r2SCAN meta-GGA gives the Cu5Si (0001) surface in P-62m (terminated by 3 Cu over Cu2Si) a work function of 5.05 eV. r2SCAN meta-GGA predicts that the CaSc2S3 (0001) surface in P-3m1 (terminated by half a plane of Ca over S) has a work function of 3.06 eV. r2SCAN meta-GGA predicts that the (10-11) surface of SnGe in P63mc (ending in Sn over Ge) has a work function of 4.84 eV. r2SCAN meta-GGA predicts that the Sc4In2O (103) surface in I4/mmm (terminated by ScO over In) has a work function of 3.26 eV. r2SCAN meta-GGA gives the Hf2NbSb (101) surface in P4/mmm (terminated by half a plane of Nb over Hf) a work function of 3.44 eV. r2SCAN+rVV10 predicts that the (011) surface of BiHgN in P-1 (ending in 0.5 Hg (out of BiHg) over N) has a work function of 4.18 eV. r2SCAN meta-GGA gives the Sr2PdCuGa4 (100) surface in Amm2 (terminated by half a plane of Ga over SrPd) a work function of 3.52 eV. r2SCAN meta-GGA predicts that the (101) surface of PrAlGe in I41md (ending in Pr over Al) has a work function of 2.98 eV.